r2SCAN+D4 run on In5AlNP5 (#8), neutral vacancy on the indium sublattice (V_In) (site 1 of 5), 24-atom host supercell (remark: doubtful: the moment doesn't fit the electron count, so bands are partly filled on this k-mesh) finished: calculated largest spacing between adjacent energy levels near the Fermi level = 0.298 eV, calculated energy separation between the highest filled and lowest empty states = 0.000 eV
HSE06 run on Li5NbO5 (#15), neutral lithium on the niobium site (Li_Nb), 44-atom host supercell finished: calculated largest spacing between adjacent energy levels near the Fermi level = 2.514 eV, calculated energy separation between the highest filled and lowest empty states = 1.926 eV, net magnetic moment of the simulation cell (spin only) = 4 Bohr magnetons, largest local magnetic moment (spin contribution) = 0.738 Bohr magnetons
WC run on ZrSe2Cl2, chlorine-site fluorine (F_Cl) in a sheet, 25% F substitution finished: calculated largest spacing between adjacent energy levels near the Fermi level = 1.479 eV, calculated energy separation between the highest filled and lowest empty states = 1.479 eV
MS0 run on chalcopyrite AgInTe2, indium-site aluminum (Al_In), 25% Al substitution finished: calculated largest spacing between adjacent energy levels near the Fermi level = 0.571 eV, calculated energy separation between the highest filled and lowest empty states = 0.571 eV; vs experimental value: undoped AgInTe2 (I-42d): band gap 1.0 eV (approximate)